According to HSE06, cubic ScPdCoGa (space group No. 216) (remark: not the ground state) has an average volume per atom of 15.3 Å^3/atom.

At the r2SCAN level, monoclinic TiMoC (space group No. 8) shows an average volume per atom of 12.5 Å^3/atom.

According to r2SCAN, monoclinic CdIn₂SiAs₃P (space group No. 8) has an average volume per atom of 25.5 Å^3/atom.

According to r²SCAN+D3(BJ), orthorhombic LaSeCl (space group No. 59) has an average volume per atom of 29.3 Å^3/atom.

At the PBEsol level, rhombohedral Lu₂RuNi₃ (space group No. 166) shows an average volume per atom of 14.7 Å^3/atom.

At the HSE06 level, orthorhombic Mo₄W₃Al (space group No. 47) shows an average volume per atom of 15.4 Å^3/atom.

At the HSE12 level, monoclinic YScGe₂ (space group No. 6) shows an average volume per atom of 20.8 Å^3/atom.

At the PET-MAD-S 1.6+D3(BJ) (machine-learned potential) level, hexagonal La₃CuSnSe₇ (space group No. 173) (-3% uniaxial strain parallel to [112̄0]) (remark: doubtful) shows an average volume per atom of 25.7 Å^3/atom.

According to r2SCAN, Cd2Mg2STe3 (space group Pmm2) has an average volume per atom of 31.5 Å^3/atom.

At the HSE06 level, tetragonal Ca₃SnSe₄ (space group No. 123) ((001)-plane biaxial strain: -2.4%) shows an average volume per atom of 25.6 Å^3/atom.

At the PBEsol0 level, rhombohedral GaAlAsSb (space group No. 160) shows an average volume per atom of 25.3 Å^3/atom.

According to PET-OMat-S (machine-learned potential), hexagonal ThTlInF₆ (space group No. 174) has an average volume per atom of 18.0 Å^3/atom.

At the r2SCAN level, monoclinic LaCuGa (space group No. 12) shows an average volume per atom of 21.5 Å^3/atom.

According to r2SCAN, SrNi2In2 (space group I4/mmm) has an average volume per atom of 20.8 Å^3/atom.

According to r2SCAN, Ta3Cr (space group P4/mmm) has an average volume per atom of 16.4 Å^3/atom.

According to PET-MAD-S 1.6 (machine-learned potential), orthorhombic Au₂CdSiS₄ (space group No. 31) has an average volume per atom of 22.5 Å^3/atom.

At the r²SCAN+SOC level, tetragonal LaLiBi₂ (space group No. 129) shows an average volume per atom of 28.7 Å^3/atom.

At the HSE12s level, cubic BaSrMnWO₆ (space group No. 216) shows an average volume per atom of 13.3 Å^3/atom.

According to r²SCAN+SOC, cubic Cu₇Ge (space group No. 225) has an average volume per atom of 11.9 Å^3/atom.

At the vdW-DF3-opt1 level, rhombohedral Zr₄CN₃ (space group No. 166) (at a pressure of 9 GPa) shows an average volume per atom of 11.8 Å^3/atom.

According to r²SCAN+rVV10, tetragonal LaIrAsO (space group No. 129) has an average volume per atom of 17.9 Å^3/atom.

According to SevenNet-l3i5 (machine-learned potential), CdHe2SnF6 (space group Fm-3m) has an average volume per atom of 15.5 Å^3/atom.

According to vdW-DF-cx, orthorhombic SrCa₃Te₂S₂ (space group No. 65) has an average volume per atom of 28.3 Å^3/atom.

At the AM05 level, orthorhombic ordered Mg₀.₇₅Hg₀.₂₅S (space group No. 65) shows an average volume per atom of 18.7 Å^3/atom.